DFT results

Within RPBE//rev-vdW-DF2, C2H5* → C2H4* + H* on Si-precovered Co/Si-terminated CoSi(100) (15.4 Si/nm²) (1.17 nm² cell) (remark: not checked against measurements; the surface itself rearranges; the layer rearranges into a higher form than its reference, and a lower one may exist) is found to have a reaction energy E_rxn, non-interacting separate adsorbates of 0.02 eV. (C2H5)C5H5(a) → (C2H5)C5H4(a) + H(a) on molybdenum (110) (EtCpH: 1-ethylcyclopentadiene) was studied in RPBE//rev-vdW-DF2 (remark: not checked against measurements), where its reaction energy E_rxn, non-interacting separate adsorbates equals -0.82 eV. Within RPBE//rev-vdW-DF2, the reaction Ta(CH3O)3* → Ta(CH3O)2* + CH3O* on Si-terminated TaSi2(10-12) (remark: this method puts whole depositions too far uphill; the surface itself rearranges) is found to have a reaction energy E_rxn, non-interacting separate adsorbates of -0.54 eV. Within optB88-vdW//rev-vdW-DF2, the reaction cyclo[C(CH3)(O)CHCHCHCH]* → (MeCp)* + O* on Ir(111) (remark: not checked against measurements) is found to have a reaction energy E_rxn, non-interacting separate adsorbates of -0.38 eV. The reaction O-H* + Ru(EtCp)2 → O-Ru(EtCp)* + EtCpH (Ru(EtCp)2 = bis(ethylcyclopentadienyl)ruthenium) at a full inhibitor layer of pivalic acid (bound by tBuCOOH + OH* → C5H9O2* + H2O; 2.8 per nm²), less one molecule per cell, on OH-terminated amorphous SiO2 (4.1 OH nm⁻²) (1.45 nm² cell) was studied in optB88-vdW//r²SCAN+rVV10 (remark: not checked against measurements; one patch of a glass that a learned potential made; the slab has a lower form), where its reaction energy from the separated reactants to the adsorbed products equals 0.01 eV. *MoO(H2O)N → *MoON + *H2O on β-Mo2N(001) (Mo/N-terminated) was studied in RPBE//rev-vdW-DF2 (remark: this method puts whole depositions too far uphill), where its reaction energy E_rxn, non-interacting separate adsorbates equals 0.24 eV. The reaction [C2H3O2]* + MoO2Cl2 → Cl* + [C2H3O2]MoO2Cl* at a full inhibitor layer of acetic acid (bound by AcOH → C2H3O2* + ½ H2; 7.6 per nm²), less one molecule per cell, on pristine Ru(0001) (1.57 nm² cell) was studied in r²SCAN+rVV10 (remark: not checked against measurements), where its reaction energy from the separated reactants to the adsorbed products equals -0.98 eV. the reaction Rh(CH2CHCHCH2)* + O* → Rh* + CH2CHCHCH2O* on Rh(211) was studied in rev-vdW-DF2 (remark: this method puts whole depositions too far uphill), where its reaction energy E_rxn, non-interacting separate adsorbates equals 0.69 eV. Within r²SCAN+rVV10//rev-vdW-DF2, the reaction Al(CH3CH(CH2)CH3)2Br* → Al(CH3CH(CH2)CH3)Br* + CH3CH(CH2)CH3* on Al-terminated γ-TiAl(110) (remark: this method puts whole depositions too far uphill; the slab's lower magnetic state isn't used) is found to have a reaction energy E_rxn, non-interacting separate adsorbates of -0.04 eV. The reaction Si-O + H2O → Si-OH + H-O of one molecule with one Si-O bond in non-crystalline silicon oxycarbide containing 9 atom % C but no H (simulation cell Si42C10O64) (at one 1.63 Å bond picked as typical, with the attacked Si bonded to 4 O, and the leaving O to 2 Si at an angle of 134° to the bond) was studied in rev-vdW-DF2 on r²SCAN+rVV10 geometries (remark: the same calculation in r2SCAN+rVV10 missed its lab check on reaction energies; the glass is a bond-switching model; the attacked bond doesn't fully break), where its ΔE_rxn (vs. free molecule + empty glass, negative = favourable) equals 0.63 eV. The reaction BH3(g) → BH2* + H* (dissociative adsorption; BH2 goes to the As atom and H to the Si atom) at the two atoms of one dimer (bare Si and bare As) on clean Si(001)-(2×1) (2.36 nm² cell) was studied in RPBE//r²SCAN+rVV10 (remark: not checked against measurements), where its reaction energy at the most stable site found, from separated reactants to product equals -0.68 eV. Within ωB97M-V//r²SCAN+rVV10, the reaction O-H* + HfCp2Me2 → O-Hf(C5H5)Me2* + CpH (HfCp2Me2 = bis(cyclopentadienyl)dimethylhafnium) at a full inhibitor layer of acetic acid (bound by AcOH + OH* → C2H3O2* + H2O; 6.7 per nm²), less one molecule per cell, on amorphous HfO2 with 6.7 OH per nm² (1.19 nm² cell) (remark: not checked against measurements; a surface atom is drawn up, over an unknown barrier; one patch of a glass that a learned potential made) is found to have a reaction energy from the separated reactants to the adsorbed products of -0.66 eV and a ΔEr for non-interacting reactants going to non-interacting products of -0.28 eV. The reaction CH3* + H* → CH4(g) (recombinative desorption) at the two atoms of the upper terrace's last dimer (Ge-CH3 and Ge-H) on otherwise H-saturated Si(001)(2×1) containing rebonded SB steps (4.73 nm² cell) was studied in rev-vdW-DF2//r²SCAN+rVV10 (remark: not checked against measurements), where its energy change of reaction, final state = separated products equals 0.80 eV, its E_rxn, adsorbed final state, no desorption equals 0.64 eV and its product desorption energy equals 0.16 eV. Within optB88-vdW//rev-vdW-DF2, SiH2F2_ads → SiHF2_ads + H_ads on silicon-terminated CoSi2(111) (remark: not checked against measurements) is found to have a reaction energy E_rxn, non-interacting separate adsorbates of -0.83 eV. the elementary step TiCl4* + AlH3* → AlH3Cl* + TiCl3* on Al-terminated Al3Ti(110) was studied in optB88-vdW//rev-vdW-DF2 (remark: this method puts whole depositions too far uphill), where its reaction energy E_rxn, non-interacting separate adsorbates equals 0.29 eV. the reaction SiFCH3* → CH3* + SiF* on W(110) was studied in optB88-vdW//rev-vdW-DF2 (remark: not checked against measurements), where its reaction energy E_rxn, non-interacting separate adsorbates equals -0.66 eV.